At the r2SCAN+rVV10 level, NbU8Sb8Te7 [I4mm] (remark: the magnetic order is undecided) shows a net magnetic moment μ of 0.85 μB per atom. According to DFT (r2SCAN), the CuErAs2 (102) surface [P4/nmm] has an Ead (intact H2, r2SCAN) of -0.19 eV.